Computed values

| crystal | space group | functional | result |
|---|---|---|---|
| La3Ru2Cu2Ge4 | Immm | DFT-r2SCAN | ε$_{2}$^inter(0.5 eV) 43; ε$_{2}$^inter(0.75 eV) 28; ε$_{2}$^inter(1 eV) 29; ε$_{2}$^inter(1.25 eV) 18; ε$_{2}$^inter(1.5 eV) 16; ε$_{2}$^inter(2 eV) 17 |
| monoclinic HgCd$_{2}$O$_{2}$Cl$_{2}$ | C2/m | r2SCAN+SOC | SOC-corrected r2SCAN band gap 1.86 eV |
| tetragonal gold gallium germanide Au$_{4}$GaGe | P4/mmm | DFT-r2SCAN | 4s-projected electron count per Ge site in the occupied bands 1.7; band center ε_4s − E$_{F}$ of occupied Ge states -8.93 eV; 4p-projected electron count per Ge site in the occupied bands 3.0; band center ε_4p − E$_{F}$ of occupied Ge states -4.23 eV |
| monoclinic Ba$_{3}$Sb$_{4}$O | P2$_{1}$/c | r2SCAN+rVV10 | cell volume per atom 33.7 Å³/atom |
| orthorhombic La$_{4}$P$_{3}$Cl | Cmmm | r2SCAN+rVV10 | reflectance at 450 nm 26 %; reflectance at 550 nm 24 %; reflectance at 633 nm 20 %; reflectance at 650 nm 19 % |
| Zr2FePtSb2 | I-42d | DFT-HSE06 | theoretical minimum vertical gap between the valence and conduction bands 1.75 eV; theoretical band gap with SOC 1.55 eV; theoretical smallest same-k valence-to-conduction gap with SOC 1.70 eV |
| tetragonal strontium manganese silver phosphide SrMnAgP | P4/nmm | DFT-r2SCAN | largest spin magnetic moment in an atom-centered sphere 3.56 Bohr magnetons |
| orthorhombic Y$_{3}$MgAgAu$_{2}$In$_{2}$ | Amm2 | DFT-r2SCAN | ε$_{2}$^inter(0.5 eV) 23; ε$_{2}$^inter(0.75 eV) 28; ε$_{2}$^inter(1 eV) 35; ε$_{2}$^inter(1.25 eV) 36; ε$_{2}$^inter(1.5 eV) 27; ε$_{2}$^inter(2 eV) 18 |